First-principles data

According to DFT-r2SCAN, Gd$_8$Y$_4$Al$_{17}$Si$_3$O$_{45}$N$_3$ (P1) has a computed bandgap energy of 3.1 eV. At the DFT-r2SCAN level, Ta8Zn3 (C2/m) shows a total magnetic moment per atom of 0.0 μB/atom. At the DFT-r2SCAN level, YNp$_2$ (Cmmm) shows an atomic volume of 28 Å³/atom. According to r2SCAN+rVV10, HfGe$_7$Se$_{16}$ (P-4) has a G of 12 GPa and a Young modulus of 30 GPa.